First-principles data

| Compound | Theory | Specific grain boundary resistance [fΩ m²] |
|---|---|---|
| ruthenium (10$\bar{1}$1) grain boundary co-doped with oxygen (interstitial site 1), carbon (loose substitutional site) and sulfur (tight substitutional site) | r2SCAN (our DFT code, on a learned potential's structure) | 1.712 |
| Σ5 (100) twist grain boundary in Cu (structure 2) | r2SCAN (CP2K, on a learned potential's structure, mesh ang: 28, transmission mesh ang: 130) | 0.186 |